Simulation summary

Compound & Space group & Case & Functional & Remark & Result \\
\hline
4H-SiC & P6$_{3}$mc, no. 186 & vacancy–carbon complex ($\mathrm{V_{Si}}$–$\mathrm{C_{Si}}$), 4H polytype, Si(h) and Si(k) sites, q = -1, S = 3/2, symmetry ~Cs & HSE06 & - & total spin population on the C atoms 2.86 electrons; total spin population on the Si atoms 0.14 electrons \\
the gas-phase oxidative addition Ru(tmm)(CO)2 + SiH2Cl2 → RuH(SiHCl2)(tmm)(CO)2 & - & tmm: trimethylenemethane & PBE0-D3(BJ)//ωB97X-D3(BJ) & the same calculation in ωB97M-V missed its lab check on transition metals' reaction enthalpies; a species has a lower, rearranged form; the bond is only partly broken in the product & enthalpy of reaction at 298 K -134.7 kJ/mol \\
aqueous reaction HF + Si(OH)3(OSi(OH)(OSi(OH)3)2) → Si(OH)4 + Si(OH)3(OSiF(OH)(OSi(OH)3)) & - & un-ionized molecules at 1 M in pure water, without explicit solvation & DLPNO-CCSD(T)/CBS//B3LYP-D4 plus ωB97M-V/SMD solvation & checked against only a few measurements; the continuum hydrates HF too weakly & Gibbs free energy of reaction at 25 °C -19.2 kJ/mol \\
SiH$_{4}$ on an isolated monolayer of MoS$_{2}$ & - & 0.72 intact molecules per nm² & r2SCAN+rVV10 & not checked against measurements & E$_{ad}$ (negative values indicate attraction to the surface) -0.18 eV \\
amorphous form of InGaZnO$_{4}$ & - & Zn atom (neighbours O at 1.89, 2.01 and 2.10 Å; H at 1.66 Å; nearest metal Ga at 3.02 Å; 1.66 Å from the defect) at an O vacancy holding one H (charge -1; as H on metal; the missing O was bonded to 1 Ga and 2 Zn; nearest metals Ga at 1.8 Å, Zn at 2.1 Å, In at 2.5 Å, Zn at 3.0 Å and Zn at 3.4 Å) & LAK on r2SCAN geometries & such values missed their lab check; a learned potential made the glass; metals trap two of the electrons, and in HSE06 such forms are almost never as stable as charge +1; includes a lasting rearrangement of the glass & ⁶⁷Zn quadrupolar coupling constant C_Q -22.3 MHz; quadrupole asymmetry parameter η 0.69 \\
adsorbate-free AlAs(110) & - & reaction PH3(g) → PH2* + H* (dissociative adsorption; PH2 goes to the Al atom and H to the As atom) at two bonded surface atoms (bare Al and bare As), lateral cell area of 1.36 nm² & transition-state theory on HSE06-D3(BJ)//r2SCAN+rVV10 & r2SCAN+rVV10 missed its lab check on barriers & lg(r/s⁻¹) per free surface site, gas → TS, 1 Torr, 400 °C 0.3; lg(r/s⁻¹) per free surface site, gas → TS, 1 Torr, 550 °C 0.7; lg(r/s⁻¹) per free surface site, gas → TS, 1 Torr, 700 °C 1.1; log10 k (s⁻¹) for barrier crossing from the adsorbed state, 400 °C 2.4; log10 k (s⁻¹) for barrier crossing from the adsorbed state, 550 °C 4.2; log10 k (s⁻¹) for barrier crossing from the adsorbed state, 700 °C 5.5 \\
aqueous oxidation of the Si-H bond of Si-H at a corner of a ten-atom cage cut from silicon and capped with H, as on a (111) face (a cluster model of silicon) by peracetic acid & - & 3 additional explicit water molecules, 1 M etchant, single-step oxidation & PBE0-D3(BJ)/SMD//B3LYP-D4 & this method missed its lab check; B3LYP-D4 and ωB97M-V disagree, so the saddle may be misplaced & activation free energy at 25 °C (largest rise from the reactants or any earlier minimum) 104.9 kJ/mol; log10 of the Eyring rate constant per bond (s⁻¹) at 25 °C and 1 M etchant -5.6 \\
rock-salt LaSb & Fm-3m & r2SCAN structure & LAK & without dispersion, so weakly bound layers or chains may lie too far apart; its Fermi surface is small, so slight doping could change this greatly & ρ₀λ product (constant mean free path approximation) 302 ×10⁻¹⁶ Ω m² \\
amorphous HfO2 on amorphous InGa3Zn2O8 & - & Ga atom (bonded to 4 O at 1.82 to 1.86 Å; 6.5 Å into the amorphous InGa3Zn2O8 from the interface) in a stack & HSE06 & one small model of the interface & ground-state intrinsic atomic orbital charge q$_{IAO}$ of Ga 1.08 e \\
AlN(10-10), with one NH2 on each top Al and one H on each top N & - & Cl atom (in AlCl2; bonded to Al; accepting 3 H bonds from N; one of 2 alike) of the adsorbed product of the step N-H* + AlCl3 → N-AlCl2* + HCl, coverage 1.08 per nm² & r2SCAN+rVV10 & the product may have lower forms & d_Cl-Al 2.16 Å; smallest hydrogen–acceptor separation in hydrogen bonds donated to this atom by nitrogen 2.40 Å; height relative to the topmost heavy atom of the surface before adsorption 1.3 Å \\
SiMe3(NHSiMe3) adsorbed on Ge(100)-(2×1), with one Cl on each dimer atom & - & coverage 0.78 per nm², intact & rev-vdW-DF2//r2SCAN+rVV10 & not checked against measurements & E$_{ad}$ (negative values indicate attraction to the surface) -0.45 eV \\
amorphous form of Ga$_{2}$O$_{3}$ & - & O atom (bonded to 4 Ga at 1.85 to 2.06 Å), defect-free, melt-quenched sample 3 & r2SCAN with semicore states & such values missed their lab check; a learned potential made the glass & ¹⁷O quadrupole coupling constant (C_Q) 3.17 MHz \\
YCoIn5 & P4/mmm & r2SCAN structure & r2SCAN + Boltzmann transport with a constant mean free path & this method missed its lab check; the bands' parts of the mean Hall coefficient nearly cancel, so unequal scattering could change even its sign & effective carrier density derived from the magnitude of the averaged Hall coefficient at 295 K 6.80 ×10²² cm⁻³; Hall mobility at 295 K divided by the mean free path in nm 0.477 cm²/Vs \\
rutile TiO$_{2}$ & - & tungsten-on-titanium substitution ($\mathrm{W_{Ti}}$), charge +1, spin 1/2, about D2h symmetry, nucleus: O with 3 Ti at 1.94 to 1.99 Å, 3.49 Å from the atom with the most spin, mean of 4 alike & r2SCAN on HSE06 geometries & in a test radical the isotropic part was over 25% off the all-electron value & isotropic ¹⁷O hyperfine constant A$_{iso}$ -0.54 MHz; anisotropic ¹⁷O hyperfine coupling constant b (A∥ = a + 2b) -0.16 MHz \\
single interstitial Cu atom in a-MgAl$_{2}$O$_{4}$ & - & total charge +1, sample mean over the set of cells & r2SCAN+rVV10 on r2SCAN geometries & not checked against measurements; a learned potential made the glass & E$_{m}$ (10 Å, from lowest-energy site) 1.76 eV \\
thermal ALD of Ru on Ru(10-15) from Ru(tmm)(CO)3, then H2O & - & doses: 10 Pa for 2 s then 100 Pa for 10 s, with 5 s purges, tmm: trimethylenemethane & a mean-field microkinetic model on RPBE//rev-vdW-DF2 (worse than guessing on published processes) & this model missed its lab check; every site acts as a step edge in the model; the precursor already loosens a ligand as it lands; the model has no sink for the precursor's carbon, so any that stays limits growth & lower limit of the ALD temperature window (scanned from 50 to 400 °C) 275 °C \\
aqueous oxidation of the Si-H bond of Si(OH)-H on an edge of a ten-atom cage cut from silicon and capped with H, as on a (100) face (a cluster model of silicon) by H2O2 & - & 3 extra explicit H2O, [etchant] = 1 M, multistep oxidation pathway & ωB97M-V/SMD//B3LYP-D4 & this method missed its lab check; the change with temperature is unreliable & activation free energy at 80 °C (largest rise from the reactants or any earlier minimum) 133.3 kJ/mol; log10 of the Eyring rate constant per bond (s⁻¹) at 80 °C and 1 M etchant -6.8 \\
2H-WSe$_{2}$ (space group P63/mmc) doped with 2.0×10²¹ cm⁻³ tantalum occupying 12.5% of the tungsten sites & - & neutral dopants periodically arranged in the layered bulk, cell fixed to the undoped r2SCAN+rVV10 one, spin-orbit interaction omitted & TASK on r2SCAN+rVV10 geometries & the same calculation in HSE06 missed its lab check & optical effective mass m*$_{opt}$ (undoped host, rigid bands, same hole concentration) 0.867 m_0; unscreened intraband plasma energy ħω_p of the dopant-free host with the Fermi level rigidly shifted to the same hole density 1.79 eV \\
amorphous In-Ga-Zn-O (In:Ga:Zn = 4:2:3) & - & O atom (bonded to 2 In and 1 Ga at 1.88 to 2.22 Å), defect-free, melt-quenched sample 5 & r2SCAN & such values missed their lab check; a learned potential made the glass & ¹⁷O quadrupole coupling constant (C_Q) 5.18 MHz; quadrupole asymmetry parameter η 0.23 \\
amorphous In-Ga-Zn-O (In:Ga:Zn = 4:1:1) & - & O atom (bonded to 2 In and 1 Zn; 2.40 Å from the defect) at interstitial H (charge -1; as H on metal; nearest metals In at 1.9 Å, In at 2.2 Å, In at 2.5 Å, In at 2.6 Å and Zn at 3.2 Å) & r2SCAN & not checked against measurements; a learned potential made the glass; usually not the lowest form at this charge; includes a lasting rearrangement of the glass; without the cell's charged background, about 0.2 eV higher per unit of positive charge; with the core hole its sign may differ & initial-state chemical shift of the O 1s binding energy from its mean in the defect-free film -0.38 eV; initial-state O 1s core-level binding energy shift relative to the same atom in the defect-free structure -0.26 eV \\
*CH$_{3}$C(CH$_{2}$)OH → *CH$_{3}$C(CH)OH + *H on the Al/Rh-terminated RhAl(110) facet & - & - & rev-vdW-DF2 & not checked against measurements & reaction energy relative to isolated adsorbed species, without coadsorbate interactions -0.06 eV \\
rock salt Al0.75Sc0.25N with Ga on 8.33% of the cation sites & - & stress-free, one quasi-random Al32Sc12Ga4N48 cell & r2SCAN+rVV10 & - & average Bader charge per Al atom 2.53 e; average Bader charge per Sc atom 1.90 e; average Bader charge per Ga atom 1.73 e; average Bader charge per N atom -2.30 e \\
gas-phase ion-pair formation e⁻ + GeH2(iBu) → GeH(iBu)⁺ + H⁻ + e⁻ & - & - & r2SCAN-D4//ωB97X-D3(BJ) & not checked against measurements & 0 K thermochemical threshold energy 9.54 eV \\
Pt2Si & I4/mmm & off-center O on Pt's site & RPBE & not checked against measurements & relative formation energy of O (most stable site = 0) under extreme Pt-rich conditions, at which a native defect forms at no energy cost 0.00 eV; relative formation energy of O (most stable site = 0) under extreme Si-rich conditions, at which a native defect forms at no energy cost 0.00 eV; ΔE$_{f}$ relative to the most stable O site (midpoint chemical potentials) 0.00 eV \\
β-Si$_{3}$N$_{4}$ & P6$_{3}$/m, no. 176 & calcium-on-silicon substitution ($\mathrm{Ca_{Si}}$), defects of charge -2 at 1×10²⁰ cm⁻³, no scattering by free electrons or holes, mean over crystal directions & HSE06 (partly with r2SCAN force constants) + T-matrix and Boltzmann transport & the same calculation in r2SCAN missed its lab check on dopants that give free carriers; the defect's scattering is probably a little low; this method makes the pure crystal's conductivity far too high & lattice thermal conductivity κ$_{L}$ at 200 K 72.5 W/m-K; lattice thermal conductivity κ$_{L}$ at 400 K 47.6 W/m-K; lattice thermal conductivity κ$_{L}$ at 600 K 36.8 W/m-K \\
gas-phase dissociative electron attachment e⁻ + ZnMe(NCO) → ZnMe⁻ + NCO & - & - & r2SCAN-D4//ωB97X-D3(BJ) & not checked against measurements & 0 K thermochemical threshold energy 3.74 eV \\
gaseous TiF(OH)3 & - & - & PBE0-D3(BJ) & - & μ 3.50 D; HOMO energy, E$_{HOMO}$ -9.60 eV; computed ΔE$_{HOMO}$-LUMO 8.08 eV; zero-point correction 107.5 kJ/mol; standard absolute molar entropy, 298 K 358 J/(mol K); harmonic wavenumber of the most intense infrared absorption 787 cm-1 \\
clean m-ZrO$_{2}$($\bar{1}$11) & - & surface Zr atom (bonded to 6 O, and to O of the adsorbate; 1.4 Å below the adsorbate-free surface's top heavy atom) beside intact adsorbed MoO2Cl2, adsorbate coverage of 0.75 per nm² & r2SCAN on r2SCAN+rVV10 geometries & at best metastable, as a reacted form is lower & Zr Bader charge (ground state) 2.65 e; Q$_{Bader}$ of Zr (final state, incl. core-hole charge) 2.70 e \\
CH$_{3}$NC(CH$_{3}$)O(ads) → CH$_{3}$C(O)NCH$_{2}$(ads) + H(ads) on the Ir(111) surface & - & - & optB88-vdW//rev-vdW-DF2 & not checked against measurements & reaction energy relative to isolated adsorbed species, without coadsorbate interactions 0.02 eV \\
oxygen vacancy in amorphous Ga–Zn–O (Ga:Zn = 2:1) & - & sample #8 (168 atoms), Fermi level at the CBM, relative to ½O$_{2}$ & HSE06 (relaxed in HSE06) & a learned potential made the glass; not checked against measurements; the highest saddle's energy is only estimated; corrected for the glass's own relaxation & E$_{f}$ + E$_{m}$ (lowest formation energy, long-range migration barrier), q = +2 5.11 eV \\
wurtzite GaN & - & silicon-on-gallium substitution ($\mathrm{Si_{Ga}}$), under the most favourable growth conditions for the dopant, Δμ_Si = -1.24 eV and Δμ_Ga = 0 eV relative to the elemental phases & r2SCAN with HSE06 band edges & not checked against measurements & formation energy at the VBM for charge state +1 -2.11 eV; formation energy with the Fermi level at midgap -0.50 eV \\
the aqueous cleavage of the Si-Si bond of SiH2(OH)-Si(OH)3 (a cluster model of silicon) by HF & - & 3 further explicit waters, etchant at 1 mol/L, associative path & r2SCAN-D4/SMD//B3LYP-D4 & this method missed its lab check; the change with temperature is unreliable & log10 of the Eyring rate constant per bond (s⁻¹) at 80 °C and 1 M etchant -1.6 \\